First-principles data

Within vdW-DF-cx, Ge2OF2 [C2/m] is found to have a calculated lowest direct bandgap of 3.311 eV.